With PET-OMAD-S (machine-learned potential), we obtain for a (010)-oriented ordered Mo₀.₇₅W₀.₂₅Si₂ surface (space group Immm) (7.9 Å thick) a specific surface energy of 2.43 J m⁻².

Calculations on the (110) surface of thortveitite-type Mg2As2O7 (space group C2/m) (10.2 Å film) with HSE06@PBE (remark: doubtful: the cells may differ in a second way, such as a distortion that only some of them made, so their differences needn't come from the stated change) yield a theoretical VBM–CBM gap of 5.47 eV.

With LDA, we obtain for a (0001) film of Tc (about 9 Å thick) an electron work function of 4.99 eV.

In experiments on InN (P63mc), the electron affinity is 5.8 eV (approximate value). With PBEsol, we obtain for a (110)-oriented indium mononitride surface (space group F4̄3m) (14.1 Å thick) an electron affinity (EA) of 4.94 eV.

With LDA, we obtain for BaSrSnTiO₆ (space group Pmmm) an electron band mass of 0.40 m_e.

Calculations on a neutral cesium-site vacancy in Cs₂CuF₆ (space group Fm3̄m) (supercell size: 36 atoms) with SCAN yield a net spin magnetic moment per cell of 3 μ_B and a largest local spin magnetic moment μ_spin of 0.485 μ_B.

With r2SCAN+D3(BJ), we obtain for a free-standing 2D crystal of cadmium dichloride (space group P4̄m2) (3 ML) (remark: doubtful: the cell may not be fully relaxed) a distance between the outermost atomic planes of 13.55 angstrom and a mean interlayer spacing ⟨d⟩ of 5.306 angstrom.

With r2SCAN, we obtain for WMoSe2Te2 (space group P-6m2) a theoretical largest eigenvalue gap in the neighborhood of the Fermi level of 0.419 eV and a theoretical energy of the lowest unoccupied state relative to the highest occupied state of 0.419 eV.

With rigid-ion Morse (force field), we obtain for nickel orthogermanate (space group Fd3̄m) an average volume per atom of 10.1 Å³/atom.

Calculations on CuInSSe (space group R3m) with PET-OMAD-S (machine-learned potential) (remark: without LO-TO splitting) yield a highest Γ-point phonon frequency of 328 cm⁻¹.

With RPBE+D3, we obtain for a free-standing 2D crystal of ordered In₀.₅Ga₀.₅S (space group P6₃mc) (2 ML) (remark: doubtful) an electron affinity (EA) of 4.79 eV.

With PBE, we obtain for Zn₃Al₂O₆ (space group Cm) a unit-cell parameter a of 5.444 angstrom, a lattice parameter b of 3.142 angstrom, a c-axis lattice parameter of 14.11 angstrom, a density of 4.804 g cm⁻³, a mean nearest-neighbour distance of 1.946 angstrom and an average bond length from Al to its 5 closest atoms of 1.948 angstrom.